| compound | symmetry | functional | remark | result |
|---|---|---|---|---|
| rhombohedral MgPdF6(01-12) covered by tetragonal ZnSb2O6(101) | - | r2SCAN+rVV10 with HSE06 band edges | - | valence offset (film less substrate) 1.45 eV; conduction offset (film less substrate) 0.0303 eV |
| hexagonal Ti(0001) contact on orthorhombic Y3TaO7(110), lattice match 2 | - | r2SCAN+rVV10 with HSE06 band edges | this method failed a lab check: a barrier's change between two metals on one substrate | electron barrier 0.314 eV; hole barrier 4.75 eV |
| PtTe2 monolayer supported on Pb(111) | - | r2SCAN+rVV10 | - | unrelaxed work of separation 0.513 J/m²; spacing 3.20 Å; work function of the contact 3.90 eV; change of vacuum level on adding the sheet 0.589 eV |
| hexagonal NbN(10-10)/tetragonal Ba4Sb2O(001) | - | r2SCAN+rVV10 | this method failed a lab check: work of separation | work of separation 0.841 J/m² |
| tetragonal TiAl(101)/monoclinic MoO2(10-1) | - | r2SCAN+rVV10 | - | work of separation 3.66 J/m²; shortest distance across 1.90 Å; contact potential -0.392 eV |
| Pm-3m LaB6(111) on P42/mnm TaO2(100) | - | r2SCAN+rVV10 | - | work of separation 1.46 J/m²; shortest distance across 1.50 Å; contact potential -0.327 eV |
| junction between GaSb0.6875As0.3125 and CdSe0.1875S0.8125, (110) orientation, at the in-plane lattice constant of InP0.75Sb0.25 | - | HSE06+SOC | - | hole barrier from the first layer into the second 1.74 eV; calculated first layer's gap 0.374 eV; calculated second layer's gap 1.74 eV |
| Mo3Y on amorphous ZrO2 | - | r²SCAN | a learned potential made the glass; this method failed a lab check: effective work function on HfO₂ | effective work function 3.57 eV |
| Sc3GaN (scandium gallium nitride) | Pm-3m, No. 221 | r²SCAN | - | shear modulus 95 GPa; Young's modulus 225 GPa |
| Cmce P(010) on P-1 Ca2V2O7(001) | - | r2SCAN+rVV10 with HSE06 band edges | - | valence offset (film less substrate) 3.23 eV; conduction offset (film less substrate) -0.886 eV |
| monolayer PtTe2 on Ni(111) | - | r2SCAN+rVV10 with HSE06 band edges | this method failed a lab check: a barrier's change between two contacts, against spectra | electron barrier 0.977 eV; hole barrier -0.326 eV |
| interface between Os and AlGaSb2(110) | - | r2SCAN with HSE06 band edges | this method failed a lab check: a barrier's change between two contacts on one III–V crystal; this method failed a lab check: a barrier's change between two nitrides or other such compounds on Si or Ge | electron barrier 0.159 eV; hole barrier 0.689 eV |